{"compound": "monoclinic Ba2Co2ClF7", "space_group": "#11", "method": "r2SCAN+U", "mean on site force constant (Ba) [N/m]": 92, "mean on site force constant (Co) [N/m]": 205, "mean on site force constant (Cl) [N/m]": 60, "mean on site force constant (F) [N/m]": 87}
{"compound": "Cu2HgSnSe3S", "space_group": "Cm", "method": "DFT-r2SCAN", "mean on site force constant (Cu) [N/m]": 58, "mean on site force constant (Hg) [N/m]": 63, "mean on site force constant (Sn) [N/m]": 173, "mean on site force constant (Se) [N/m]": 119, "mean on site force constant (S) [N/m]": 128}
{"compound": "KFe(CO)3(CN)3", "space_group": "R-3", "method": "r2SCAN+rVV10", "mean on site force constant (K) [N/m]": 47, "mean on site force constant (Fe) [N/m]": 700, "mean on site force constant (C) [N/m]": 757, "mean on site force constant (O) [N/m]": 625, "mean on site force constant (N) [N/m]": 637}
{"compound": "CuPtO2", "space_group": "Pmna", "method": "DFT-r2SCAN", "mean on site force constant (Cu) [N/m]": 204, "mean on site force constant (Pt) [N/m]": 419, "mean on site force constant (O) [N/m]": 263}
{"compound": "hexagonal yttrium scandate", "space_group": "#185", "method": "DFT-r2SCAN", "mean on site force constant (Y) [N/m]": 227, "mean on site force constant (Sc) [N/m]": 285, "mean on site force constant (O) [N/m]": 179}
{"compound": "rhombohedral CsPrS2", "space_group": "#166", "method": "r2SCAN+rVV10", "mean on site force constant (Cs) [N/m]": 34, "mean on site force constant (Pr) [N/m]": 123, "mean on site force constant (S) [N/m]": 82}
{"compound": "BiAlTeO6", "space_group": "P-31c", "method": "DFT-r2SCAN", "mean on site force constant (Bi) [N/m]": 145, "mean on site force constant (Al) [N/m]": 307, "mean on site force constant (Te) [N/m]": 766, "mean on site force constant (O) [N/m]": 235}
{"compound": "hexagonal aluminum diboride", "space_group": "#191", "method": "DFT-r2SCAN", "mean on site force constant (Al) [N/m]": 119, "mean on site force constant (B) [N/m]": 289}
{"compound": "tetragonal Sr2FeAlO6", "space_group": "#123", "method": "r2SCAN+U", "mean on site force constant (Sr) [N/m]": 109, "mean on site force constant (Fe) [N/m]": 326, "mean on site force constant (Al) [N/m]": 198, "mean on site force constant (O) [N/m]": 153}
{"compound": "orthorhombic RbBi3S5", "space_group": "#62", "method": "r2SCAN+rVV10", "mean on site force constant (Rb) [N/m]": 25, "mean on site force constant (Bi) [N/m]": 102, "mean on site force constant (S) [N/m]": 77}
{"compound": "tetragonal FePdO4", "space_group": "#109", "method": "r2SCAN+U", "mean on site force constant (Fe) [N/m]": 277, "mean on site force constant (Pd) [N/m]": 533, "mean on site force constant (O) [N/m]": 204}
{"compound": "hexagonal Sm3WO6(BO3)", "space_group": "#173", "method": "DFT-r2SCAN", "mean on site force constant (Sm) [N/m]": 217, "mean on site force constant (W) [N/m]": 680, "mean on site force constant (B) [N/m]": 642, "mean on site force constant (O) [N/m]": 254}
{"compound": "Ba2CuWO6", "space_group": "I4/mmm", "method": "DFT-r2SCAN", "mean on site force constant (Ba) [N/m]": 107, "mean on site force constant (Cu) [N/m]": 162, "mean on site force constant (W) [N/m]": 584, "mean on site force constant (O) [N/m]": 186}
{"compound": "rhombohedral CuPt3O8", "space_group": "#166", "method": "r2SCAN+rVV10", "mean on site force constant (Cu) [N/m]": 226, "mean on site force constant (Pt) [N/m]": 702, "mean on site force constant (O) [N/m]": 248}
{"compound": "orthorhombic RbDy2CuSe4", "space_group": "#63", "method": "r2SCAN+rVV10", "mean on site force constant (Rb) [N/m]": 46, "mean on site force constant (Dy) [N/m]": 114, "mean on site force constant (Cu) [N/m]": 62, "mean on site force constant (Se) [N/m]": 106}
{"compound": "SrS", "space_group": "Pm-3m", "method": "DFT-r2SCAN", "mean on site force constant (Sr) [N/m]": 61, "mean on site force constant (S) [N/m]": 66}
{"compound": "triclinic Y2CuGe4O12", "space_group": "#2", "method": "DFT-r2SCAN", "mean on site force constant (Y) [N/m]": 239, "mean on site force constant (Cu) [N/m]": 206, "mean on site force constant (Ge) [N/m]": 582, "mean on site force constant (O) [N/m]": 268}
{"compound": "orthorhombic Ca2MnWN4", "space_group": "#31", "method": "DFT-r2SCAN", "mean on site force constant (Ca) [N/m]": 142, "mean on site force constant (Mn) [N/m]": 131, "mean on site force constant (W) [N/m]": 759, "mean on site force constant (N) [N/m]": 244}
{"compound": "orthorhombic CuMoTeO6", "space_group": "#18", "method": "r2SCAN+rVV10", "mean on site force constant (Cu) [N/m]": 183, "mean on site force constant (Mo) [N/m]": 866, "mean on site force constant (Te) [N/m]": 381, "mean on site force constant (O) [N/m]": 237}
{"compound": "monoclinic nickel phosphorus triselenide", "space_group": "#12", "method": "r2SCAN+rVV10", "mean on site force constant (Ni) [N/m]": 88, "mean on site force constant (P) [N/m]": 292, "mean on site force constant (Se) [N/m]": 128}
{"compound": "Co6Al5Si", "space_group": "Cmmm", "method": "DFT-r2SCAN", "mean on site force constant (Co) [N/m]": 193, "mean on site force constant (Al) [N/m]": 189, "mean on site force constant (Si) [N/m]": 165}
{"compound": "monoclinic CuMn(PO4)2", "space_group": "#11", "method": "r2SCAN+U", "mean on site force constant (Cu) [N/m]": 355, "mean on site force constant (Mn) [N/m]": 292, "mean on site force constant (P) [N/m]": 891, "mean on site force constant (O) [N/m]": 339}
{"compound": "trigonal SrGeWO6", "space_group": "#149", "method": "DFT-r2SCAN", "mean on site force constant (Sr) [N/m]": 93, "mean on site force constant (Ge) [N/m]": 410, "mean on site force constant (W) [N/m]": 636, "mean on site force constant (O) [N/m]": 244}
{"compound": "orthorhombic GaRhS3", "space_group": "#62", "method": "DFT-r2SCAN", "mean on site force constant (Ga) [N/m]": 187, "mean on site force constant (Rh) [N/m]": 284, "mean on site force constant (S) [N/m]": 171}
{"compound": "triclinic SrCu(SO4)2", "space_group": "#2", "method": "DFT-r2SCAN", "mean on site force constant (Sr) [N/m]": 66, "mean on site force constant (Cu) [N/m]": 176, "mean on site force constant (S) [N/m]": 1216, "mean on site force constant (O) [N/m]": 360}
{"compound": "Ti2O(PO4)2", "space_group": "C2/m", "method": "DFT-r2SCAN", "mean on site force constant (Ti) [N/m]": 363, "mean on site force constant (P) [N/m]": 970, "mean on site force constant (O) [N/m]": 342}
{"compound": "moncheite (platinum ditelluride)", "method": "r2SCAN+rVV10", "mean on site force constant (Pt) [N/m]": 195, "mean on site force constant (Te) [N/m]": 126}
{"compound": "rhombohedral AgCoS2", "space_group": "#166", "method": "DFT-r2SCAN", "mean on site force constant (Ag) [N/m]": 79, "mean on site force constant (Co) [N/m]": 279, "mean on site force constant (S) [N/m]": 198}
{"compound": "olivine-type Mn2GeSe4", "method": "DFT-r2SCAN", "mean on site force constant (Mn) [N/m]": 61, "mean on site force constant (Ge) [N/m]": 208, "mean on site force constant (Se) [N/m]": 109}
{"compound": "cubic CuCo4InSe8", "space_group": "#216", "method": "DFT-r2SCAN", "mean on site force constant (Cu) [N/m]": 54, "mean on site force constant (Co) [N/m]": 214, "mean on site force constant (In) [N/m]": 163, "mean on site force constant (Se) [N/m]": 165}
{"compound": "monoclinic CrVS3", "space_group": "#11", "method": "DFT-r2SCAN", "mean on site force constant (Cr) [N/m]": 183, "mean on site force constant (V) [N/m]": 172, "mean on site force constant (S) [N/m]": 149}
{"compound": "cubic NaYRuH6", "space_group": "#216", "method": "DFT-r2SCAN", "mean on site force constant (Na) [N/m]": 57, "mean on site force constant (Y) [N/m]": 133, "mean on site force constant (Ru) [N/m]": 502, "mean on site force constant (H) [N/m]": 85}